First-principles data

ZrTaW2Ge2 [P4mm] | DFT (r2SCAN) (remark: without LO-TO splitting) | highest zone-center phonon frequency 264 cm⁻¹